Calculated properties

| crystal | symmetry | functional | electrons per atom (filled shells, Bi 6s) | band centre from the Fermi level (filled shells, Bi 6s) [eV] | electrons per atom (filled shells, Bi 6p) | electrons per atom (filled shells, Cr 3d) | band centre from the Fermi level (filled shells, Cr 3d) [eV] | electrons per atom (filled shells, S 3p) |
|---|---|---|---|---|---|---|---|---|
| bismuth chromium sulfide Bi2CrS4 | C2/m | DFT-r2SCAN | 1.9 | -11.60 | 2.2 | 4.7 | -2.40 | 4.7 |